DFT results

crystal; system; theory; remark; energy change from the stoichiometric interface (relative to N2 and O2 at 0 K, uncorrected) [eV per N replaced]
w-Al0.67Sc0.33N(0001) capacitor (Al(111) electrodes, shorted, V = 0); 8 cation planes thick, ordered alloy with zigzag chains of the rarer cation, fcc Al strained to fit the film, abrupt single-domain model, with 1/3 N removed and 1/3 O added for each outermost cation at its top interface, polarized toward the top interface; PBEsol on r2SCAN+rVV10 geometries; "not checked against measurements; an electrode reconstructed; an electrode reconstructed in the reference capacitor; includes any change in the interface's reconstruction"; -2.47